Q: What does HSE06 on r2SCAN geometries give for ZnTe (F-43m) with I on 6.25% of the Te sites (1.1×10²¹ cm⁻³) (periodic array of neutral dopants, at the undoped r2SCAN+rVV10 lattice, no spin-orbit coupling) (remark: not checked against measurements)?
A: The Fermi level position above the conduction band edge of the undoped host in the rigid-band approximation (RBA) at the same electron count is 0.731 eV and the g(EF) of the undoped host in the rigid-band model at equal electron concentration is 7.1e+21 per eV per cm³.

Task: estimate the ωB97M-V/SMD//B3LYP-D4 result for the aqueous cleavage of the Si-O bond of Si(OH)2F-OSi(OH)3 (a cluster model of SiO2) by HF2⁻ (1 further explicit water, etchant at 1 mol/L, associative path) (remark: this method missed its lab check; with so few waters the separated reactants lie too high, so the etchant seems too reactive).
Answer: ΔE_elec of the reactant complex vs. separated reactants -82.2 kJ mol⁻¹, electronic energy of the first transition state (Si-F bond formation) relative to the separated reactants -57.8 kJ mol⁻¹, Eel(adduct intermediate) − Eel(separated reactants) -78.0 kJ mol⁻¹, electronic energy of TS2 (Si-O bond cleavage and H transfer) relative to the separated reactants -43.1 kJ mol⁻¹ and Eel(product complex) − Eel(separated reactants) -101.8 kJ mol⁻¹

Task: estimate the transition-state theory on ωB97M-V//r2SCAN+rVV10 with a CCSD(T) cluster correction result for the reaction Ge2H6(g) + H* → GeH3* + GeH4(g) (exchange with a surface group; the molecule's Ge atom gives one of its own H atoms to the leaving group, and takes the surface's) at a surface Si atom that is rebonded to a step on stepped Si(001)-2x1:H surface, SB steps, rebonded edge structure (4.73 nm² cell) (remark: not checked against measurements).
Answer: log10 of the rate constant in s⁻¹ from the adsorbed state at 800 °C 5.6 and log10 of the rate constant in s⁻¹ from the adsorbed state at 1000 °C 6.9

Q: What does ωB97M-V//r2SCAN+rVV10 give for the reaction O-H* + AlMe3 → O-AlMe2* + CH4 (first ligand exchange) on amorphous Al2O3 surface bearing 7.2 OH groups per nm² (1.11 nm² cell) (remark: not checked against measurements; one patch of a glass that a learned potential made)?
A: The reactant adsorption energy (negative if bound) is -1.82 eV, the reaction energy with both reactants and products at infinite separation is -3.35 eV, the energy of the adsorbed products relative to the separated reactants, before desorption is -3.57 eV and the E_des of the gaseous product is 0.22 eV.

Task: estimate the PBEsol (partly with r2SCAN force constants) + T-matrix result for boron-site antimony (Sb(B)) in cubic boron monoarsenide (charge +2) (remark: not checked against measurements; from a small supercell, whose images affect the defect strongly).
Answer: frequency of the lowest phonon-scattering resonance, sharp or broad, determined from scattering phase shifts 2.9 THz

Task: estimate the rev-vdW-DF2 result for the reaction Ir(EtCp)(cod)* + O* → Ir(cyclo[CCH2CH2CHCHCH2CH2CH])(EtCp)* + OH* on Ir(211) (cod: 1,5-cyclooctadiene) (remark: this method puts whole depositions too far uphill; an adsorbate's ring lies on the surface, and has nearly left its metal).
Answer: surface reaction energy ΔE, each adsorbate in its own cell -1.23 eV

Task: estimate the r2SCAN+rVV10 result for a surface Zn atom (bonded to 4 O; 1.3 Å below the adsorbate-free surface's top heavy atom; one of 2 alike) beside intact adsorbed SiH2Cl2 on hydroxyl-covered wurtzite-type ZnO(0001) bearing 5.6 bridge-bonded OH groups per square nanometer (coverage 0.92 per nm²) (remark: the slab has an unscreened polarization field; at best metastable, as a reacted form is lower; a bond of the surface opens).
Answer: shortest Zn–O bond 1.97 Å and maximum bond distance r_max(Zn–O) 2.01 Å

Task: estimate the r2SCAN on r2SCAN+rVV10 geometries result for a Cl atom (bonded to B, and to Zr of the surface; one of 2 alike) of intact adsorbed BCl3 on pristine (-111) facet of m-ZrO2 (coverage 0.75 per nm²).
Answer: Bader charge on Cl in the ground state -0.68 e, QTAIM charge of Cl in the presence of the core hole, including the hole's charge 0.02 e, adsorbate Bader electron gain in the core-hole state (overstates charge transfer) 0.20 and range of initial-state Cl 2p3/2 core-level shifts among like atoms (max − min) 0.16 eV

Task: estimate the PBEsol result for the band of the bend of OH bonded to Si (mixed with the Si-O stretch of OH bonded to Si; motion of the slab's own bonds; the higher in wavenumber of 2 such; 2 modes per cell) at the reacting site before the step O-SiMe3* + AlMe3 → O-AlMe2* + SiMe4 (earlier: SiMe3(NMe2) binds at O-H and loses NMe2 as HNMe2) on α-cristobalite SiO2(101) surface with 4.9 single silanol groups per nm² (1.6 nm² cell) (remark: such values missed their lab check in r2SCAN+rVV10).
Answer: intensity-weighted band centre (harmonic) 978 cm⁻¹

Q: What does harmonic transition-state theory on rev-vdW-DF2 give for the elementary step SiH(CH3)3* → SiH(CH3)2* + CH3* on Mo(110) at an Br precoverage of 5.3 nm⁻² (1.12 nm² cell) (remark: this method missed its lab check on clean surfaces' barriers; the layer rearranges into a higher form than its reference, and a lower one may exist; any barrier to entering the layer is left out; only an estimate, as no saddle converged; may be too fast, as any rise to the separated fragments isn't counted)?
A: The log₁₀ of the reaction probability per gas-surface collision at 300 °C, without blocking by the layer is -7.2.

Q: What does binary-encounter-Bethe (BEB) theory on G0W0 levels//ωB97X-D3(BJ) give for gaseous Se(NEt2)(OH) (name: (diethylamido)(hydroxo)selenium) (remark: not checked against measurements)?
A: The electron-impact ionisation rate coefficient for Maxwellian electrons at kT = 2 eV is 6.7e-16 m³/s, the electron-impact ionisation rate coefficient for Maxwellian electrons at kT = 3 eV is 4.8e-15 m³/s, the electron-impact ionisation rate coefficient for Maxwellian electrons at kT = 5 eV is 2.9e-14 m³/s and the electron-impact ionisation rate coefficient for Maxwellian electrons at kT = 10 eV is 1.4e-13 m³/s.

Task: estimate the r2SCAN+rVV10 result for Cd-substituted ZnS in the layered hexagonal phase, kept flat, with Cd at 8.33% cation-site occupancy (stress-free, one quasi-random Zn44Cd4S48 cell).
Answer: average Bader charge of Zn 1.00 e, average Bader charge of Cd 0.98 e and average Bader charge of S -1.00 e

Task: estimate the rev-vdW-DF2 result for SiH3SiH2SiH2 adsorbed on the PF3-precovered Si-terminated CoSi2(111) surface (1.8 PF3/nm²) (1.12 nm² cell).
Answer: shortest Si–Co bond length between adsorbate and surface 2.27 Å, shortest Si-Si bond length at the adsorbate/surface interface 2.49 Å, shortest H–Si bond length between adsorbate and surface 1.75 Å, maximum Si–H bond distance in the adsorbate 1.66 Å and longest Si-Si bond length in the adsorbate 2.36 Å

Q: What does PBEsol give for an ordered substitutional alloy with P occupying 1/8 of the As sites in gallium monoarsenide [F-43m, no. 216] (neutral Ga8As7P cell of symmetry F-43m, in shear on (111) along [11-2], other stresses relaxed)?
A: The shear stress (true) at 1.4% applied shear strain is 0.50 GPa, the shear stress (true) at 3.5% applied shear strain is 1.21 GPa, the shear stress (true) at 7% applied shear strain is 2.26 GPa, the shear stress (true) at 10.5% applied shear strain is 3.16 GPa, the shear stress (true) at 14% applied shear strain is 3.90 GPa and the shear stress (true) at 17.5% applied shear strain is 4.48 GPa.

Task: estimate the DD-PBE0 on HSE06 geometries result for tin-site mercury (Hg(Sn)) in rutile tin(IV) oxide (charge 0, spin 1, about D2h symmetry, nucleus: Sn with 6 O at 2.04 to 2.07 Å, 3.75 Å from the atom with the most spin, mean of 4 alike) (remark: the isotropic part lacks core polarization).
Answer: Fermi contact term of the ¹¹⁹Sn hyperfine interaction 40.0 MHz and axial component b of the tin-119 hyperfine tensor (A∥ = A_iso + 2b) -2.28 MHz

Task: estimate the PBEsol on HSE06 geometries result for interstitial H (charge +1; 5.7 Å into the amorphous HfO2 from the interface; nearest its centre are H at 0.0 Å, O at 1.0 Å and O at 1.8 Å) in a stack of amorphous HfO2 on amorphous InGa3Zn2O8 (remark: atoms' shifts narrowly missed their lab check; one small model of the interface; includes a wider rearrangement of the stack).
Answer: defect-induced initial-state Hf 4f core-level shift for one atom 3.3 Å from the defect center 0.10 eV, defect-induced initial-state O 1s core-level shift for one atom 3.5 Å from the defect center 0.15 eV, defect-induced initial-state O 1s core-level shift for one atom 3.6 Å from the defect center 0.00 eV and defect-induced initial-state O 1s core-level shift for one atom 3.7 Å from the defect center 0.26 eV

Task: estimate the rev-vdW-DF2 result for the band of the antisymmetric C-H stretch of CH3 bonded to Pt (4 modes per cell) at the reacting site after the step Pt(MeCp)Me3 → Pt(MeCp)Me2* + Me* on Ru(0001) with 0.25 ML of O in hcp hollows, (2×2) (1.0 nm² cell) (remark: not checked against measurements; the product may have lower forms).
Answer: IR intensity per cell with the field normal to the surface 8.8 km/mol

Task: estimate the ωB97M-V/SMD//B3LYP-D4 result for Si–O bond scission by H2F3⁻(aq) in the As-doped oxide cluster model Si(OH)3-OAs(OH)2 (3 further explicit waters, etchant at 1 mol/L, associative path) (remark: this method missed its lab check).
Answer: gas-phase ΔEel part of the activation Gibbs energy at 25 °C -122.5 kJ mol⁻¹, solvation contribution to the Gibbs free energy of activation (implicit solvent, 25 °C) 102.2 kJ mol⁻¹, contribution of the zero-point energy change to the free energy of activation at 25 °C 10.8 kJ mol⁻¹, thermal contribution to the activation enthalpy (excluding zero-point energy) at 25 °C -3.9 kJ mol⁻¹ and −TΔS contribution to ΔG‡ at 25 °C 64.8 kJ mol⁻¹

Task: estimate the PBEsol result for the band of the Mo-O stretch of O bonded to Mo (the lower in wavenumber of 2 such; one mode per cell) at the reacting site after the step S-H* + MoO2Cl2 → S-MoO2Cl* + HCl on ZB ZnS(110) at a coverage of 1 H2S per top-layer Zn (2/3 as H2S*, 1/3 as SH* + H*) (1.2 nm² cell) (remark: not checked against measurements; the product may have lower forms).
Answer: IR intensity per cell with the field normal to the surface 6.4 km/mol

Q: What does RPBE//rev-vdW-DF2 give for the reaction AlCpCl2* → AlCpCl* + Cl* on Al-terminated NiAl(100) (remark: this method puts whole depositions too far uphill; an adsorbate's ring lies on the surface, and has nearly left its metal)?
A: The surface reaction energy ΔE, each adsorbate in its own cell is -0.05 eV.

Q: What does PBEsol on r2SCAN geometries give for a primary Sb recoil in diantimony tritelluride (tetradymite structure, bonded to 6 Te, 140-atom cell at 0 K, at r2SCAN+rVV10's lattice, kicked along [-0.07 1 -0.93 -0.04], 44° from pointing at a bonded neighbour, on a line that passes 2.0 Å from the Sb atom 3.8 Å ahead, one trajectory after a recoil of 9.95 eV) (remark: not checked against measurements)?
A: The excess energy of the relaxed damaged cell over the undamaged cell is 2.33 eV.

Q: What does LAK on r2SCAN geometries give for an O atom (bonded to 2 In and 1 Ga; 2.82 Å from the defect) at an O vacancy with one H 2.1 Å away (charge -1; as H on metal; the missing O was bonded to 3 Ga; the metals nearest to the vacant site are Ga at 1.7 Å, In at 1.7 Å, Ga at 2.7 Å, Ga at 3.3 Å and Ga at 3.4 Å) in amorphous In-Ga oxide (In:Ga = 1:1) (remark: such values missed their lab check; a learned potential made the glass; metals trap two of the electrons, and in HSE06 such forms are almost never as stable as charge +1; includes a lasting rearrangement of the glass)?
A: The ¹⁷O quadrupole coupling constant (C_Q) is 5.83 MHz.

Q: What does r2SCAN on HSE06 geometries give for a defect pair of oxygen-site fluorine and an oxygen vacancy (F(O)–V(O)) in hafnium(IV) oxide [Pca21, no. 29] (charge 0, spin 1/2, on the O site with 3 Hf at a mean 2.10 Å and the O site with 4 Hf at a mean 2.18 Å, about C1 symmetry, nucleus: Hf with 6 O at 2.09 to 2.23 Å, 3.33 Å from the atom with the most spin) (remark: the electron may be partly the host's own)?
A: The Voronoi atomic spin population ρ is 0.152 electrons.

Q: What does PBE0-D3(BJ)/SMD//B3LYP-D4 give for the wet-etch reaction in which aqueous F⁻ breaks the Si-Si bond of silicon modeled as a Si(SiH3)F2-SiH3 cluster (2 further explicit waters, etchant at 1 mol/L, associative path) (remark: this method missed its lab check)?
A: The Gibbs free energy of association of the separated reactants into the reactant complex at 25 °C is 22.9 kJ mol⁻¹, the Gibbs free energy of the first transition state (Si-F bond formation) relative to the separated reactants at 25 °C is 29.2 kJ mol⁻¹, the free-energy difference at 25 °C (first intermediate, an adduct, minus separated reactants) is -19.8 kJ mol⁻¹, the Gibbs energy of the second transition state relative to the separated reactants (Si-O forms and Si-Si breaks, 25 °C) is 43.8 kJ/mol, the Gibbs free energy change at 25 °C from the separated reactants to the second intermediate, with the bond broken and a new group bonded to the central atom is 37.2 kJ mol⁻¹ and the ΔG(TS3, 2 H transfers) vs. separated reactants at 25 °C is 31.7 kJ mol⁻¹.